With r2SCANh, we obtain for Ga2CuCa3P3S (No. 160) a theoretical bandgap of 0.8 eV.

Calculations on LaCsTe4 (No. 125) with hybrid DFT (HSE06) yield a theoretical bandgap of 1.0 eV.

With GW (G0W0@r2SCAN), we obtain for orthorhombic BeSiN2 (No. 33) (start: r²SCAN) a theoretical bandgap of 7.4 eV.

With hybrid DFT (HSE06), we obtain for In3CdGeN5 (No. 20) a theoretical bandgap of 0.9 eV.

Calculations on As2O5 (C2/c) with DD-RSH-CAM with spin-orbit coupling yield a theoretical bandgap of 5.8 eV.

Calculations on NaY2Rh2O7 (Cmc21) with r2SCAN+rVV10 yield a theoretical bandgap of 0.5 eV.

Calculations on Pd3LaSe4 (No. 223) with hybrid DFT (HSE06) yield a theoretical bandgap of 0.0 eV.

Calculations on W7Sb4Se14 (No. 147) with hybrid DFT (HSE06) yield a theoretical bandgap of 0.9 eV.

With r2SCAN+rVV10, we obtain for Hf3Zn3N (Fd-3m) a theoretical bandgap of 0.0 eV.

Calculations on Al4ZnAs4Te (No. 82) with DD-r2SCANH with spin-orbit coupling yield a theoretical bandgap of 2.2 eV.

With hybrid DFT (HSE06), we obtain for NpAgO4 (No. 65) a theoretical bandgap of 1.3 eV.

With hybrid DFT (HSE06), we obtain for Gd2Ge2O7 (P1) a theoretical bandgap of 5.2 eV.